## Cu2 Mn2 Sb4 Sr3 in P$\bar{3}$m1
r²SCAN+rVV10 results
electric field gradient (EFG) V$_{zz}$ at manganese nuclei: -0.92 ×10²¹ V/m²
electric field gradient asymmetry η at the manganese nucleus: 0.00
size of the Mn NMR quadrupolar coupling C$_Q$: 7.34 MHz
highest ν$_{NQR}$(Mn): 2.20 MHz
electric field gradient (EFG) V$_{zz}$ at copper nuclei: 7.96 ×10²¹ V/m²
electric field gradient asymmetry η at the copper nucleus: 0.00

## K5SiO4(OH) in C2/m
r²SCAN shifted to the HSE06 gap results
direct absorption edge (α = 1 μm⁻¹): 5.67 eV
calculated absorption onset energy minus bandgap: 0.91 eV
direct absorption edge (α = 10 μm⁻¹): 6.21 eV
direct optical absorption coefficient α at λ = 589 nm: 0.00 per μm
ideal PCE at 0.5 μm absorber thickness (direct transitions only): 0.0 %